Simulation summary

We ran harmonic transition-state theory on rev-vdW-DF2 on the reaction N2H4* → 2 NH2* on Ir(111) precovered with 2.5 Me-amd per nm² (1.61 nm² cell, Me-amd: N,N'-dimethylacetamidinate) (remark: this method missed its lab check on clean surfaces' barriers; any barrier to entering the layer is left out) and found that its log10 of the probability of reaction per impinging gas molecule at 300 °C, provided the layer does not block it is 0.0.
We ran DD-r²SCAN on a C–vacancy defect pair ($\mathrm{C_{Si}}$–$\mathrm{Vac_{O}}$) in α-quartz SiO$_{2}$ (spin magnetic moments of 1 and 0 μB in charge states -1 and -2, respectively) (remark: it has rearranged away from the named sites; such values missed their lab check) and found that its E(q = -1, R$_{eq}$ of q = -2) − E(q = -1, R$_{eq}$ of q = -1) is 1.42 eV, its Huang–Rhys factor in charge state -1, starting from the geometry of charge state -2 is 43, its effective phonon energy at charge -1, -1/-2 configuration coordinate is 27 meV, its E(q = -2, R$_{eq}$ of q = -1) − E(q = -2, R$_{eq}$ of q = -2) is 1.36 eV, its Huang–Rhys factor in charge state -2, starting from the geometry of charge state -1 is 38 and its effective phonon energy at charge -2, -1/-2 configuration coordinate is 29 meV.
When an O atom (bonded to 1 In, 2 Ga and 1 Zn; 3.50 Å from the defect) at interstitial H (charge -1; as a hydroxyl; nearest metals In at 2.4 Å, Ga at 2.5 Å, In at 2.8 Å, In at 2.8 Å and In at 3.2 Å) in amorphous indium gallium zinc oxide with an atomic ratio of In:Ga:Zn = 2:1:1 is calculated with r2SCAN (remark: not checked against measurements; a learned potential made the glass; it may ionize in a larger cell; metals trap two of the electrons, and in HSE06 such forms are almost never as stable as charge +1; includes a lasting rearrangement of the glass; without the cell's charged background, about 0.2 eV higher per unit of positive charge; with the core hole its sign may differ), the O 1s binding energy shift in the initial-state approximation, relative to the O mean in the pristine film is 0.34 eV and the O 1s BE shift (initial state only, same atom, defective minus pristine) is -0.27 eV.
When a F–Si defect pair ($\mathrm{F_{C}}$–$\mathrm{Si_{C}}$) in 4H-SiC [P6$_{3}$mc] (lowest formation energy configuration for each q) is calculated with DD-r²SCAN (remark: not checked against measurements), the lowest diagonal component of the elastic dipole tensor in its principal axes, for charge state +1 and a Fermi level at the valence band edge (positive if it swells the crystal) is 10.6 eV, the elastic dipole tensor, middle principal component, q = +1, E$_{F}$ at VBM, positive if the defect expands the lattice is 27.4 eV and the elastic dipole tensor, max. principal value (q = +1, E$_{F}$ at VBM, > 0 for expansion) is 43.0 eV.
We ran r2SCAN on Ag migration by the interstitial mechanism in wurtzite BeO [P63mc] (path: the lowest for long-range travel within one plane, charge 0) (remark: a rival form or path lies close; the supercell may bias an open shell's anisotropy; not checked against measurements) and found that its lowest eigenvalue of the saddle-point elastic dipole tensor relative to the orientation-averaged ground state (positive for lattice expansion) is 0.3 eV, its intermediate principal value of the saddle-point elastic dipole tensor relative to the orientation-averaged ground state (positive = expansive) is 1.9 eV and its maximum eigenvalue of the elastic dipole difference P$_{saddle}$ − ⟨P$_{gs}$⟩, with ⟨ ⟩ the average over orientations (positive = expansive) is 13.0 eV.
When polar orthorhombic (Pca21) HfO2 with Sc on 6.25% of the cation sites and Mo on 3.12% of the cation sites (stress-free, one quasi-random Hf29Sc2MoO64 cell, single domain, axis 1 the long one and 3 along the polarization as counted from fluorite) is calculated with PBEsol (remark: not checked against measurements), the piezoelectric tensor element e33 is -1.44 C/m², the piezoelectric tensor element e31 is -1.96 C/m², the piezoelectric tensor element e32 is -1.59 C/m², the piezoelectric tensor element e15 is -0.30 C/m² and the piezoelectric tensor element e24 is 0.70 C/m².
When a Fe–Zn defect pair ($\mathrm{Fe_{Ga}}$–$\mathrm{Zn_{Ga}}$) in monoclinic Ga$_{2}$O$_{3}$ (lowest formation energy configuration for each q) is calculated with DD-r²SCAN (remark: not checked against measurements), the Ω$_{rel}$ at q = 0 is 1.8 Å^3.
When gaseous Mo(OH)2 (name: dihydroxomolybdenum) is calculated with G0W0@ωB97X-D3(BJ)//ωB97X-D3(BJ) (remark: not checked against measurements), the binding energy of occupied level 1, counted from the highest, with levels of like energy grouped is 8.0 eV, the binding energy of occupied level 2, counted from the highest, with levels of like energy grouped is 8.1 eV, the binding energy of occupied level 3, counted from the highest, with levels of like energy grouped is 9.1 eV, the binding energy of occupied level 4, counted from the highest, with levels of like energy grouped is 11.5 eV, the binding energy of occupied level 5, counted from the highest, with levels of like energy grouped is 11.8 eV and the binding energy of occupied level 6, counted from the highest, with levels of like energy grouped is 12.2 eV.
When a supported Nb_4 cluster on bare TiN(111), Ti-terminated (prior to any reaction with the substrate) is calculated with PBEsol (remark: the same calculation in r2SCAN+rVV10 missed its lab check; includes a change of the slab's own moment; the slab's magnetism may be an artefact), the energy of the heaped or upright form relative to the flat-lying form is 1.43 eV.
When the etch step (*N)SiF3 + HF(g) + H2O(g) → *NH + H2O(g) + SiF4(g) (HF breaking the last Si-N back bond, with H2O as the proton's relay; once the site has reacted with 2 HF; the site also has a dative bond) on β-phase Si$_{3}$N$_{4}$(0001) with mixed surface termination, 6.0 NH$_{2}$ plus 6.0 NH per nm² (1.50 nm² surface cell) is calculated with transition-state theory on r²SCAN+rVV10 (remark: this method missed its lab check on barriers; the reference surface relaxed to a lower form), the base-10 logarithm of the forward rate constant in s⁻¹ at 25 °C, with the adsorbed state as the initial state is -8.1, the base-10 logarithm of the forward rate constant in s⁻¹ at 250 °C, with the adsorbed state as the initial state is 0.9 and the base-10 logarithm of the forward rate constant in s⁻¹ at 600 °C, with the adsorbed state as the initial state is 5.7.
We ran optB88-vdW//rev-vdW-DF2 on Rh(cod)Cp adsorbed on Rh(111) precovered with 7.6 CO per nm² (1.57 nm² cell, cod: 1,5-cyclooctadiene) (remark: the same calculation in rev-vdW-DF2 missed its lab check on clean surfaces) and found that its formation energy (against Rh(cod)Cp(g)) is -2.47 eV and its ΔΔE_ads vs. clean surface (positive = weaker binding) is -0.97 eV.
We ran HSE06 ΔSCF on r²SCAN+rVV10 geometries on a Cl atom (bonded to B; accepting an H bond from O; one of 3 alike) of intact adsorbed BCl3 on OH/H-terminated AlN(10$\bar{1}$0) (one OH on each top-layer Al, one H on each top-layer N) (coverage 1.08 × 10¹⁴ cm⁻²) (remark: not checked against measurements; the surface is metastable, as it has a lower form; a bond of the surface opens) and found that its Cl 2p3/2 binding energy minus that of Cl bonded to B in gaseous BCl$_{3}$ is -3.54 eV.
When the reaction Si-C + CH3OH → Si-OCH3 + H-C of one molecule with one Si-C bond in amorphous silicon oxycarbide with 9% C and no H (modelled as Si42C10O64) (at one 1.93 Å bond picked as typical, with the attacked Si bonded to 2 O and 2 C, and the leaving C to 4 Si at angles of 109°, 113° and 117° to the bond) is calculated with PBE0-D3(BJ) on r²SCAN+rVV10 geometries (remark: barely checked against measurements; the glass is a bond-switching model; other bonds change too; probably about 0.2 eV too low, to judge by coupled cluster on molecules; includes the molecule's move from another atom, where it may react more easily), the activation energy relative to the molecule's lowest-energy state next to the bond is 4.02 eV.
When V_O defect in the interface region of Al$_{2}$O$_{3}$ on Si(001) (0.5 Å into the amorphous Al2O3 from interface 2, the lower (001) face of Si against Al2O3, total charge +1, reaction: H in the O vacancy → the vacancy + H on a nearby anion) is calculated with r2SCAN (remark: one path at one site in one model; not checked against measurements), the activation barrier in the forward direction is 1.48 eV.
We ran HSE06 on a Hf–vacancy defect pair ($\mathrm{Hf_{Al}}$–$\mathrm{Vac_{Al}}$) in θ-Al$_{2}$O$_{3}$ (charge -1, spin 1/2, on the Al site with 4 O at a mean 1.77 Å and the Al site with 6 O at a mean 1.93 Å, about Cs symmetry, nucleus: Hf with 6 O at 1.98 to 2.17 Å, part of the defect, 6.58 Å from the atom with the most spin) (remark: the isotropic part lacks core polarization) and found that its ¹⁷⁷Hf HFC principal value A$_{ii}$ (lowest in magnitude) is 0.00 MHz, its ¹⁷⁷Hf principal hyperfine coupling constant (middle by magnitude) is -0.03 MHz and its principal component of A(¹⁷⁷Hf) with the largest absolute value is -0.03 MHz.
We ran HSE06 on an O vacancy with one H 3.3 Å away (charge 0; as H on metal; the missing O was bonded to 4 Zn; the metals nearest to the vacant site are In at 1.8 Å, Zn at 2.0 Å, Zn at 2.1 Å, In at 2.5 Å and Zn at 3.4 Å) in amorphous In-Zn oxide (In:Zn = 1:5) (remark: not checked against measurements; a learned potential made the glass; a separate and much higher structure than the next lower charge's; it may ionize in a larger cell) and found that its energy above the average of the two neighbouring charge states (positive values indicate a form that is never stable) is 2.60 eV.
When an O–S defect pair ($\mathrm{O_{N}}$–$\mathrm{S_{N}}$) in zincblende BN (charge +1, spin 1/2, about Cs symmetry, nucleus: B with 2 N at 1.47 Å and 1 S at 1.70 Å, with the most spin) is calculated with r²SCAN on HSE06 geometries (remark: this charge is never the stable one; in a test radical the isotropic part was over 25% off the all-electron value), the isotropic ¹¹B hyperfine coupling constant is 98.7 MHz and the dipolar hyperfine coupling T of ¹¹B (A∥ = a$_{iso}$ + 2T) is 39.8 MHz.
We ran LAK on r²SCAN geometries on an In atom (bonded to 6 O at 2.09 to 2.34 Å) in amorphous indium gallium zinc oxide with an atomic ratio of In:Ga:Zn = 3:1:1 (quenched structure 6, no defects) (remark: such values missed their lab check, which had only other elements; a learned potential made the glass; the sign means little, as η is near 1) and found that its ¹¹⁵In C_Q is 166 MHz.
We ran r2SCAN on an O atom (bonded to 4 Zn; 3.06 Å from the defect) at interstitial H (charge -1; as a hydroxyl; nearest metals Zn at 2.4 Å, Zn at 2.5 Å, Zn at 2.5 Å, Zn at 2.6 Å and Ga at 2.8 Å) in amorphous Ga-Zn oxide (Ga:Zn = 1:5) (remark: not checked against measurements; a learned potential made the glass; metals trap two of the electrons, and in HSE06 such forms are almost never as stable as charge +1; includes a lasting rearrangement of the glass; without the cell's charged background, about 0.2 eV higher per unit of positive charge; with the core hole its sign may differ) and found that its O 1s binding energy shift in the initial-state approximation, relative to the O mean in the pristine film is 0.16 eV and its O 1s BE shift (initial state only, same atom, defective minus pristine) is 0.28 eV.
When an O atom (bonded to 1 In, 1 Ga and 1 Zn; 3.83 Å from the defect) at an O vacancy with one H 3.4 Å away (charge -1; as H on metal; the missing O was bonded to 2 In, 1 Ga and 1 Zn; the metals nearest to the vacant site are In at 1.5 Å, In at 1.8 Å, In at 2.6 Å, In at 2.8 Å and Ga at 3.4 Å) in amorphous indium gallium zinc oxide with an atomic ratio of In:Ga:Zn = 2:3:1 is calculated with LAK on r²SCAN geometries (remark: such values missed their lab check; a learned potential made the glass; metals trap two of the electrons, and in HSE06 such forms are almost never as stable as charge +1), the ¹⁷O quadrupolar coupling constant C_Q is -4.48 MHz.
When a surface O atom (bonded to Hf, and to Si of the adsorbate; accepting an H bond from O; level with the adsorbate-free surface's top heavy atom) beside the adsorbed product of the step O-H* + SiH3(NSi2H6) → O-SiH3* + disilazane on HfO$_{2}$($\bar{1}$11) (monoclinic, hydroxylated, 2.3 terminal OH nm⁻² + 2.3 bridging OH nm⁻²) (coverage 0.76 × 10¹⁴ cm⁻²) is calculated with r²SCAN on r²SCAN+rVV10 geometries (remark: the product may have lower forms), the ground-state QTAIM charge of O is -1.46 e and the Bader charge of O with the core hole (hole charge included) is -0.84 e.
When a Zn atom (bonded to 4 O at 1.89 to 2.04 Å) in amorphous In-Zn oxide (In:Zn = 1:1) (defect-free, quenched sample 7) is calculated with LAK on r²SCAN geometries (remark: such values missed their lab check; a learned potential made the glass), the C_Q(⁶⁷Zn) is 19.6 MHz.
We ran HSE06 on O on As's site near the interface of Al2O3 on As-terminated In0.5Ga0.5As(001) (7.3 Å into the In0.5Ga0.5As from interface 1, the upper As-terminated (001) face of In0.5Ga0.5As against Al2O3, at a site bonded to 2 Ga + 2 In) (remark: one site in one model; a metastable level; this method missed its lab check; includes rebonding) and found that its configuration-coordinate difference ΔQ between the 0 and -1 charge states is 13.2 amu^½ Å.
We ran PBEsol on the band of the antisymmetric N-H stretch of weakly hydrogen-bonded NH2 bonded to two Mo (one mode per cell) at the reacting site after the step NH3 → NH2* + H* (NH3 dissociates at a bond to H) on Mo(110), with half a layer of O in threefold hollows (2×1) (1.1 nm² cell) (remark: not checked against measurements; the product may have lower forms) and found that its surface-normal component of the infrared intensity per cell is 0.8 km/mol.